DFT results

According to r2SCAN+rVV10, Mg3Bi2S2Cl8 (C2/m) has a calculated Eg^dir of 2.331 eV.

At the MACE-MPA-0 (machine-learned potential) level, Fe2Co3Pt3 (Pmmm) shows a bulk modulus of 210 GPa.

At the SevenNet-0 (machine-learned potential) level, CoPtFe2 (Pmmm) shows a GH of 51.44 GPa, a polycrystalline Young's modulus (Hill) of 138.2 GPa, a Poisson's ratio (Hill) of 0.344, a longitudinal acoustic velocity (polycrystalline average) of 4.182 km s⁻¹, a vt (polycrystal) of 2.041 km s⁻¹ and a θD^el of 295.8 K.

According to PBEsol, Ruddlesden–Popper Li2SrNb2O7 (Cmcm) (ε_[010] = -0.5%, uniaxial) has a longest Nb bond length in the first coordination shell of 2.097 Å and an average transverse strain of 0.182 %.

At the PW91 level, MgZn2N2 (P-3m1) shows a formation energy of -0.41 eV/atom.

According to PBEsol, SnGeSi12 (R3m) has a formation energy of 0.05 eV/atom.

According to LDA, Mg2GaAl3O8 (Cm) (+2.4% strain along the [010] axis, no transverse cell relaxation) has a calculated Eg^dir of 3.200 eV.

According to r2SCAN, Ge5Se2Te3 (R-3m) has an a of 4.126 Å, a c of 50.36 Å, a density ρ of 6.065 g cm⁻³ and a mean nearest-neighbor separation of 2.903 Å.